First-principles data

formula  symmetry  case  functional  remark  result
diamond cubic Si  -  tellurium substitutional complexed with a gold substitutional, net spin moment: 1 μB for charge 0, 0 μB for charge -1  r2SCAN  from an extrapolated curve; such values missed their lab check  structural relaxation energy of the q = 0 state from the atomic positions of the q = -1 state 0.13 eV; dimensionless Huang–Rhys coupling constant S for the defect relaxing in charge state 0 from its charge -1 geometry 8.5
monoclinic HfO2  P21/c  vacancy of Hf next to interstitial H, net spin 0 μB at charge +1 and 1 μB at charge 0, in a metastable form at charge 0  r2SCAN  such values missed their lab check  structural relaxation energy of the q = 0 state from the atomic positions of the q = +1 state 3.58 eV
alpha-quartz SiO2  P3_221, No. 154  oxygen-site vacancy complexed with carbon replacing silicon, N↑ − N↓ equivalent to 1 μB at q = +1 and 0 μB at q = 0, higher-lying local minimum at q = 0  r2SCAN  one charge is never the lowest (negative U); such values missed their lab check  structural relaxation energy of the q = 0 state from the atomic positions of the q = +1 state 2.80 eV
wurtzite GaN  P63mc  In on Ga's site next to Zn on Ga's site, net spin 1 μB at charge 0 and 0 μB at charge -1  HISS  such values missed their lab check  structural relaxation energy of the q = 0 state from the atomic positions of the q = -1 state 0.55 eV; dimensionless Huang–Rhys coupling constant S for the defect relaxing in charge state 0 from its charge -1 geometry 17; accepting-mode phonon energy ħΩ for charge state 0, along the 0/-1 configuration coordinate 27 meV; structural relaxation energy of the q = -1 state from the atomic positions of the q = 0 state 0.91 eV; dimensionless Huang–Rhys coupling constant S for the defect relaxing in charge state -1 from its charge 0 geometry 22; accepting-mode phonon energy ħΩ for charge state -1, along the 0/-1 configuration coordinate 38 meV